trigonal Ga2NAs (P3m1), -1% biaxial strain in the (10-10) plane by PET-OMAD-S (machine-learned potential) -> atomic volume 16 Å³/atom
rhombohedral perovskite LaCrO3, +1.5% uniaxial strain along [0001], other dimensions held by PBEsol -> mean nearest-neighbour distance 2.050 Å, shortest La–neighbor distance in the first coordination shell 2.417 Å, longest La bond length in the first coordination shell 2.744 Å
RuNi2Al (Fm-3m) by PET-OMat-S (machine-learned potential) -> E_form -0.2 eV per atom
orthorhombic hafnium platinum silicide HfPtSi2 (Pmn21), +3% biaxial strain in the (100) plane by r²SCAN -> electronic DOS in a window of about ±0.2 eV centered on the Fermi energy 0.254 states/eV per atom
NbVO5 (Cm), +4.5% shear strain between [010] and [100] by PBEsol -> calculated smallest valence-to-conduction band gap at the same k-point 1.915 eV
tetragonal magnesium cadmium iron oxide Mg2CdFeO4 (P4/mmm), at 2.5 GPa by PBE -> net spin moment 0.4 μ_B/atom
monoclinic Fe2BSb (P21), +2.25% biaxial strain in the (001) plane, other dimensions held by r²SCAN -> net spin moment 1.1 μ_B/atom
monoclinic TaNb3C2N2 (Pm) by MACE-MPA-0 (machine-learned potential) -> atomic volume 11 Å³/atom
monoclinic Na2H2SbCl (Pm), at 4 GPa by GW (G0W0@PBE) -> calculated smallest valence-to-conduction band gap at the same k-point 1.906 eV
monoclinic titanium tin sulfide TiSnS4 (C2/m) by rev-vdW-DF2 -> avg. NN distance at the Ti site (6 neighbors) 2.461 Å
orthorhombic intermetallic TiNb (Pmm2) by PBEsol -> atomic volume 17 Å³/atom
tetragonal intermetallic CaSc2Sn2 (P4mm), at 4 GPa by PBEsol -> ΔV/V0 -10.54 %
rhombohedral titanium chromium nitride Ti4CrN5 (R-3m), at 12 GPa by MACE-MPA-0 (machine-learned potential) -> atomic volume 9 Å³/atom
GaAl3PAs3 (Cm), +1.6% uniaxial strain along [010], other dimensions held by PBE -> orientationally averaged effective hole mass (harmonic average) 0.212 m_e, strain-induced change in total energy 2.312 meV/atom, tension-positive uniaxial stress 2.053 GPa
orthorhombic HfSnGe2O8 (Cmm2), +1.2% biaxial strain in the (010) plane by PBEsol -> orientationally averaged effective hole mass (harmonic average) 1.651 m_e, strain-induced change in total energy 5.182 meV/atom, direction-averaged in-plane stress σip (positive for tension) 6.656 GPa
tetragonal BiFeO3 by PBE+U (remark: not the ground state) -> largest atomic spin magnetic moment 4.098 μ_B; vs experimental value: BiFeO3 (R3c): ordered moment = 3.8 μB (for Fe, approximate)
CuPt-ordered In0.5Ga0.5As (R3m), +3.6% biaxial strain in the (0001) plane, other dimensions held by PBE (remark: without LO-TO splitting) -> highest-frequency Γ mode without LO–TO splitting 226 cm^-1
tetragonal lead zirconium titanium oxide Pb2ZrTiO6 (I4/m) by PBE (remark: doubtful) -> average electron effective mass 0.84 m_e
rhombohedral Ag3SbSe3 (R3c) by PET-OMat-S+D3(BJ) (machine-learned potential) -> C44 11.33 GPa
monoclinic ordered ZnSe0.2Te0.8 (C2/m) by PET-OMAD-S (machine-learned potential) -> lowest optical-branch frequency at the BZ center (negative for an imaginary mode) 32.57 cm^-1
rhombohedral Fe4B3C3O15 (R3) by PBE+U -> a-axis length 13.27 Å, c lattice constant 6.385 Å
tetragonal ZrNbCN (P4mm), -3% biaxial strain in the (001) plane by PBE -> atomic volume 11 Å³/atom
Sc2InGaO6 (Cm), +2.4% biaxial strain in the (001) plane by SevenNet-0+D3(BJ) (machine-learned potential) -> atomic volume 12 Å³/atom
rhombohedral MgGePBi (R3m), -1.6% uniaxial strain along [1-100] by PBE (remark: doubtful) -> electronic DOS in a window of about ±0.2 eV centered on the Fermi energy 0.353 states/eV per atom